crystal, space group, case, theory, calculated band gap [eV], expt.
potassium copper bismuth chloride (K₂CuBiCl₆), Fm3̄m, -, r²SCAN+D3(BJ), 1.2, -
cubic BaTiO₃, -, -, GW (G0W0 from PBE), 3.0, "band gap 3.41 eV (thermal gap from high-temperature equilibrium conductivity (above 600 C), conductivity minimum vs PO2)"
La₂GeI₂, R3̄m, -, HSE06, 0.6, -
bismuth aluminum oxide (BiAlO₃), R3m, -2% biaxial strain in the (0001) plane, vdW-DF, 2.7, -
molybdenum sulfide (MoS₂), -, 2D form, GFN1-xTB (tight binding), 1.2, -
BiSbSTe2, R3m, -, LDA, 0.5, -
In₄Se₃S, P3m1, -, GW (G0W0 from PBE), 1.1, -
palladium ruthenium silicide (PdRuSi₂), P2₁/m, "+2% biaxial strain in the (001) plane, other dimensions held", PBE, 0.0, -